Computed values

cubic silicon diarsenide, neutral Si self-interstitial, 24-atom supercell, As-rich conditions by GGA-PBE => energy of formation 1.87 eV
TaInSe2 (space group P3m1) by GGA-PBEsol => density of states within about 0.4 eV of the Fermi energy 0.409 states/eV per atom
Ti2CN (space group P4/mmm), (110) surface, 8.6 Å film by SevenNet-0 (machine-learned potential) => surface energy 1.60 J/m2
ScInN2 (space group P4/mmm), (110) surface, 9.1 Å film by r2SCAN meta-GGA => surface energy 1.10 J/m2
(001) CsReN2F2 surface (space group C2/c), 6.1 Å thick layer by GGA-PBEsol => nearest-neighbor distance averaged over all atoms 1.979 Å, vertical distance between the film's topmost and bottommost nuclei 5.364 Å, closest atom–atom distance 1.702 Å
(11-20) AlBNP surface (space group P3m1), 11.1 Å thick layer by r2SCAN meta-GGA => nearest-neighbor distance averaged over all atoms 1.724 Å, vertical distance between the film's topmost and bottommost nuclei 10.01 Å, closest atom–atom distance 1.409 Å
rock-salt KCl (space group Fm-3m), (001) surface, 6.2 Å film by r2SCAN meta-GGA (remark: doubtful: it includes the strain energy of another functional's geometry) => surface energy 0.15 J/m2 [experiment: surface energy = 0.11 J/m² ((001) face, extrapolated to 0 K, cleavage or contact angle)]
(110) LiAgCl2 surface (space group P4/mmm), 10.7 Å thick layer by GGA-PBEsol => E_vac − E_VBM 5.08 eV
NbP (space group I41md), (110) surface, 8.3 Å film by SCAN => E_vac − E_VBM 3.97 eV
TaNbO5 (space group Pmn21), As substitutional on O (next to 2 Nb and 1 Ta), 1/20 substitution by PW91 (remark: doubtful: the moment doesn't fit the electron count, so bands are partly filled on this k-mesh) => total magnetic moment per cell 0.539 μ_B, largest on-site spin moment 0.163 μ_B
WMoSeTe3 (space group C2/m) by rev-vdW-DF2 (remark: doubtful) => direction-averaged hole mass mh (harmonic mean) 1.726 m_0
FeB-type TiSi (space group Pnma), (001) surface, 4.9 Å film by GGA-PBEsol (remark: doubtful: it includes the strain energy of another functional's geometry) => surface energy 2.65 J/m2
stannic oxide (space group I4/m), neutral missing O atom (site 2 of 2), 36-atom simulation cell by GGA-PBEsol => mean outward relaxation of the nearest neighbours around the defect 0.005 Å, maximum atomic displacement in the host lattice 0.109 Å
(001) face-centered cubic elemental silver surface, 14.2 Å thick layer by GGA-PBEsol => work function 4.44 eV [experiment: work function = 4.64 eV (fcc, single crystal, (001) face)]
Sn3GeSi2N8 (space group Pm) by GGA-PBEsol (remark: doubtful) => direction-averaged hole mass mh (harmonic mean) 1.493 m_0
(10-10) Pt2CuAl6 surface (space group P-3m1), 10.8 Å thick layer by GGA-PBE => nearest-neighbor distance averaged over all atoms 2.498 Å, vertical distance between the film's topmost and bottommost nuclei 9.472 Å, closest atom–atom distance 2.430 Å